Within DD-r2SCAN, S on C's site next to interstitial C in 4H-SiC [P63mc] (on the hexagonal site of C, net spin 0 μB at charge 0 and 1 μB at charge -1) (remark: it has rearranged away from the named sites; from an extrapolated curve; such values missed their lab check) is found to have an energy released on relaxing charge state -1 from the equilibrium geometry of charge state 0 to its own of 0.50 eV and a mean number of phonons emitted (Huang–Rhys factor) on relaxing in charge state -1 from the charge 0 geometry of 8.2.